Simulation summary

| Crystal | Space group | Case | Theory | Result |
|---|---|---|---|---|
| NaY4Cu3W8O32 | C2 | - | HSE | volume 13 Å³ per atom |
| Sr24AlSb8O3(BO3)7 | P-6m2 | - | r2SCANh | volume 21 Å³ per atom |
| 211 MAX phase AlNb2C | - | (10-10) face | GGA-PBEsol | work function Φ 4.2 eV |
| Sc3YO6 | P21/m | - | r2SCAN for the defects, against the other code's G0W0 band edges | p-type limit of EF − EV(G0W0) 1.25 eV; n-type doping limit below the G0W0 CBM -0.61 eV |